| compound | space group | system | method | remark | result |
|---|---|---|---|---|---|
| monoclinic InGa2AlAs4 | Pm | - | DFT-r2SCAN | - | direction-averaged hole mass mh (harmonic mean) 0.135 m_0 |
| TaS2 | - | free-standing 2D crystal, 2L, parallel orientation, S eclipsing S | PBE+rVV10L | - | density of states within about 0.2 eV of the Fermi energy 0.745 states/eV per atom |
| orthorhombic IrPd | Pmmm | superlattice, 3/3 stacking | PET-OMAD-S (machine-learned potential) | - | formation energy per atom 0.05 eV atom⁻¹ |
| trigonal ordered In0.5Ga0.5Sb | P3m1 | superlattice, 2/2 stacking | PET-MAD-S 1.6 (machine-learned potential) | - | V/N 32.0 Å³ per atom |
| Mo2SSeTe2 | P3m1 | - | DFT-HSE06 | - | computed band gap 0.81 eV |
| monoclinic Al2Ga2P2AsSb | C2 | superlattice, 1/1 stacking | HSE06@PBE | - | computed band gap 1.62 eV |
| Ti2CoRuPt2Cu2 | Pmmm | 1 + 1 superlattice | DFT-PBEsol | - | average distance d_avg from Ru to the 12 nearest atoms 2.682 Å |
| orthorhombic CaAlIn | Imma | superlattice, 1/1 stacking | r2SCAN+rVV10 | - | density of states within about 0.4 eV of the Fermi energy 0.448 states/eV per atom |
| trigonal PtIrCo | P3m1 | - | DFT-PBEsol | not the ground state | magnetic moment 0.61 μB/atom |
| In2Al2AsPSb2 | Pmm2 | 2 + 2 superlattice | DFT-PBE | - | formation energy per atom -0.21 eV atom⁻¹ |
| tetragonal KLaRu2O6 | P4/mmm | - | DFT-PBEsol | - | V/N 11.9 Å³ per atom |
| WS2 | - | free-standing 2D crystal | HSE06@PBE | - | computed band gap 2.47 eV |
| tetragonal ScHgInC2 | P-4m2 | - | DFT-r2SCAN | - | computed band gap 0.29 eV |
| monoclinic LiAgF | C2/m | superlattice, 2/2 stacking | DFT-PBEsol | - | average distance d_avg from Ag to the 3 nearest atoms 2.700 Å; average distance d_avg from Li to the 3 nearest atoms 1.872 Å |
| ZrWSn2Se4S4 | C2/m | 1 + 1 superlattice | MS2 | - | density of states within about 0.4 eV of the Fermi energy 0.415 states/eV per atom |
| trigonal TaVCN | P3m1 | - | MACE-MPA-0 (machine-learned potential) | - | C44 50.58 GPa; maximum zone-centre phonon frequency ω_max of the modelled cell 532.9 1/cm; polycrystalline Poisson's ratio ν (Hill average) 0.338; vL (polycrystal) 6.291 km/s; polycrystalline shear wave velocity 3.110 km/s; elastic Debye temperature θD 478.8 K |